Computed values

* Ag3NbCl2F6 (C2/m): DFT-HSE06 theoretical band gap Eg 3.50 eV
* PbCdMn2Br8 (P2/m): r2SCAN+U+rVV10 mean atomic volume 29.2 Å^3/atom
* La3Mg2Ag3 (P63/mcm): DFT-r2SCAN La–Ag nearest-neighbor distance 3.01 Å, NN Mg–Mg separation 3.03 Å
* V6CrGe (Amm2): DFT-r2SCAN (remark: metallic, and in good metals electrons carry most of the heat) Pugh's ductility index (B/G) 3.34, speed of sound (longitudinal) 6.42 km s⁻¹, shear-wave speed cs 2.97 km s⁻¹, Debye velocity 3.35 km s⁻¹, characteristic Debye temperature Θ 424 K, κph,min 1.2 W/(m·K)
* TlYCu2F8 (I422): r2SCAN+U net magnetization 0.00 μB per atom
* MgCoZn11 (C2/m): DFT-r2SCAN bulk modulus B 91 GPa
* RbTlAgCl3 (P21/m): DFT-HSE06 theoretical Eg^dir 3.56 eV, theoretical energy gap including spin-orbit interaction 3.44 eV, theoretical lowest direct bandgap including spin-orbit interaction 3.49 eV
* Zr2IrAu (P4/mmm): DFT-r2SCAN EFG tensor eigenvalue Vzz for Zr -0.69 ×10²¹ V/m², quadrupole asymmetry parameter for zirconium 0.00, size of the Zr NMR quadrupolar coupling CQ 2.92 MHz, frequency of the uppermost Zr NQR line 0.877 MHz
* BiTiSe2 (P2/c): DFT-HSE06 largest absolute integrated magnetization in any Ti atomic sphere 0.69 μB
* LaRuPdSi2 (I-4m2): DFT-r2SCAN average Bader charge of La 1.55 e, average Bader charge of Ru -0.81 e, average Bader charge of Pd -0.85 e, average Bader charge of Si 0.06 e
* Cu2ZnSnSe2S2 (Fmm2): DFT-r2SCAN Pugh's ductility index (B/G) 2.42, speed of sound (longitudinal) 4.59 km s⁻¹, shear-wave speed cs 2.37 km s⁻¹, Debye velocity 2.65 km s⁻¹, characteristic Debye temperature Θ 284 K, κph,min 0.67 W/(m·K)
* CeCm5N6 (C2/m): DFT-r2SCAN average Bader charge of Ce 1.88 e, mean net Bader charge per curium atom 1.72 e, average Bader charge of N -1.74 e
* Y5Ru2Zn (I4/mcm): DFT-r2SCAN mean Bader atomic volume of yttrium 19.0 Å^3, mean Bader atomic volume of ruthenium 32.3 Å^3, mean Bader atomic volume of zinc 35.6 Å^3
* ScMg2Sn2 (Cmcm): DFT-r2SCAN absorption cross section per particle volume (C_abs/V) for a small sphere immersed in water, 400 to 700 nm 11 μm²/μm³, absorption cross section per particle volume (C_abs/V) for a small sphere immersed in water, 700 to 1350 nm 4.1 μm²/μm³
* Co(SO4)2 (C2/m): r2SCAN+U+rVV10 first-order pressure coefficient of the electronic gap 53.9 meV/GPa, theoretical hydrostatic deformation potential of the gap (dE_g/dlnV) -0.88 eV, theoretical rate of change of the minimum vertical gap with the natural logarithm of volume -1.09 eV, d ln M/d ln V 0.68, hydrostatic bulk modulus 16.4 GPa
* CuAu2Zn3 (Cmmm): DFT-r2SCAN G-modulus 29.5 GPa, modulus of elasticity 82.5 GPa, Poisson's ratio 0.40, mass density 12.4 g/cm^3, hydrostatic bulk modulus 134 GPa, universal elastic anisotropy index 4.4
* Mg4RhIrSi2 (P-6m2): DFT-r2SCAN bulk modulus B 108 GPa
* eldfellite-type NaV(SO4)2: r2SCAN+U shifted to the HSE06 gap long-wavelength refractive index 1.67, ε∞ 2.77, optical constant n at 589 nm 1.69, long-wavelength Δn 0.049, birefringence at a wavelength of 589 nm 0.060, Abbe coefficient 41
* TiTcPtGa (F-43m): DFT-HSE06 theoretical band gap Eg 0.37 eV
* RaCd2Sb2 (P-3m1): r2SCAN+rVV10 electron density-of-states effective mass 0.41 m_0, electron effective density of states (Nc) at 300 K 6.6e+18 per cm³, CB1–CB2 separation 0.59 eV, hole effective mass 0.32 m_0, hole density-of-states effective mass 0.63 m_0, Nv at 300 K 1.3e+19 per cm³
* K3BaI4 (P63/mmc): r2SCAN+rVV10 shifted to the HSE06 gap refractive index perpendicular to the c axis at 589 nm 1.20, RI at 589 nm (along c) 1.67
* Ru4Ir5 (I4/mmm): DFT-r2SCAN imaginary part of the dielectric constant due to interband transitions at 3 eV 21, imaginary part of the dielectric constant due to interband transitions at 5 eV 5.4
* HfPt6Sb (P4/mmm): DFT-r2SCAN mean atomic volume 16.4 Å^3/atom
* Ag2Hf(PO4)2 (P-3): DFT-r2SCAN G-modulus 18.1 GPa, modulus of elasticity 50.2 GPa, Poisson's ratio 0.39, mass density 5.27 g/cm^3, hydrostatic bulk modulus 69.7 GPa, universal elastic anisotropy index 3.8